{"compound": "Si(111) surface terminated by one H per top-layer Si, after replacement of 7.8 per nm² of the H by Br", "system": "one impact of a neutral 25 eV Ar atom, incident along the surface normal, aim point 0.1 Å from the topmost Si, trajectory 0.10 Å from Br (2.2 Å above the top) and 0.10 Å from a top Si, T = 0 K, at peak force on the projectile", "method": "PBEsol on r²SCAN geometries", "remark": "not checked against measurements; one trajectory, not a mean", "P.E. w.r.t. the resting slab and a non-interacting projectile [eV]": 16.96}
{"compound": "pristine (100) facet of TiN", "system": "one impact of a neutral 25 eV Ar atom, incident along the normal, aimed at a point 0.1 Å from the highest Ti atom, on a line that passes 0.10 Å from Ti 0.2 Å below the top and 0.10 Å from N 2.2 Å below the top, slab at 0 K, at the moment of the greatest force on the projectile", "method": "RPBE on r²SCAN geometries", "remark": "not checked against measurements; one trajectory, not a mean", "P.E. w.r.t. the resting slab and a non-interacting projectile [eV]": 16.33}
{"compound": "bare Mo(110)", "system": "one impact of a neutral 25 eV H atom, incident along the normal, on a line that passes 0.87 Å from Mo at the top and 0.84 Å from Mo 2.1 Å below the top, slab at 0 K, at the moment of the greatest force on the projectile", "method": "r²SCAN", "remark": "not checked against measurements; one trajectory, not a mean; leaves out the loss to the electrons, which may be larger", "P.E. w.r.t. the resting slab and a non-interacting projectile [eV]": 22.12}
{"compound": "monolayer MoS2", "system": "one impact of a neutral 25 eV C atom, normal incidence, impact parameters 1.44 Å and 1.89 Å to two topmost S atoms, T = 0 K, at maximum force on the projectile", "method": "r²SCAN", "remark": "not checked against measurements; one trajectory, not a mean", "P.E. w.r.t. the resting slab and a non-interacting projectile [eV]": 1.86}
{"compound": "amorphous SiO2 bearing 2.1 trimethylsiloxy (OSiMe3) groups and 2.1 OH groups per nm²", "system": "one impact of a neutral 50 eV Ar atom, 0° incidence, line of flight 1.65 Å from H located 1.5 Å above the top and 0.92 Å from O located 1.2 Å under the top, surface temperature 0 K, at the frame of greatest force on the projectile", "method": "r²SCAN+rVV10 on r²SCAN geometries", "remark": "not checked against measurements; one trajectory, not a mean; a learned potential made the glass", "P.E. w.r.t. the resting slab and a non-interacting projectile [eV]": 11.52}
{"compound": "clean Si0.5Ge0.5(100) with the p(2×2) buckled-dimer reconstruction", "system": "one impact of a neutral 15 eV Ar atom, 0 K slab, normal-incidence trajectory whose line lies 0.80 Å from one Ge at the top and 1.81 Å from another Ge 1.5 Å under the top, taken at the projectile's force maximum", "method": "r²SCAN+rVV10 on r²SCAN geometries", "remark": "not checked against measurements; one trajectory, not a mean", "P.E. w.r.t. the resting slab and a non-interacting projectile [eV]": 7.18}
{"compound": "rearranged amorphous Si3N4 with NH2 and NH groups", "system": "one impact of a neutral 25 eV Ne atom, 0 K slab, normal-incidence trajectory whose line lies 1.12 Å from N 4.2 Å under the top and 0.41 Å from Si 5.2 Å under the top, taken at the projectile's force maximum", "method": "RPBE on r²SCAN geometries", "remark": "not checked against measurements; one trajectory, not a mean; a learned potential made the glass", "P.E. w.r.t. the resting slab and a non-interacting projectile [eV]": 10.84}